Calculated properties

α-cristobalite SiO2(101) with 4.9 single silanols per nm², band of the Hf-O stretch of OH bonded to Hf (mixed with the motion of the slab's own bonds; the highest in wavenumber of 3 such; one mode per cell) at the reacting site before the step Hf-O-H* + InMe3 → Hf-O-InMe2* + CH4 (earlier: HfCl4 binds at O-H and loses Cl as HCl, then H2O replaces the grafted group's Cl with OH, releasing HCl (three times)), 1.6 nm² cell by DFT-PBEsol (remark: such values missed their lab check in r2SCAN+rVV10; less sure, as it couples to atoms that were held) => harm. freq. 698 1/cm